DFT results

Crystal, Symmetry, Functional, Magnetic moment [Bohr magnetons per atom]
AuVSe3, Cmcm, r2SCAN+rVV10, 0.00
scandium monosilicide, Pmma, r2SCAN meta-GGA, 0.00
SrHf(BO3)2, R3, PBE0, 0.00
AlHf3N5, Cm, r2SCAN meta-GGA, 0.00
CrAuAl2, Pm, r2SCAN meta-GGA, 0.00
Al2Ge2O7, P-1, r2SCAN meta-GGA, 0.00
Zn3Fe2GeS8, Pc, HSE06 hybrid DFT, 0.00
KV3Si6O17, Cc, r2SCAN+U+rVV10, 0.00
BiScS2, C2/c, r2SCAN+rVV10, 0.00
Li3Nb3Mo4B20, Imm2, r2SCAN meta-GGA, 0.00
Ag3AlGe2, Imma, r2SCAN meta-GGA, 0.00
Ta2Ni8Cu2Zn5Al3, R3m, DFT (PBEsol), 0.00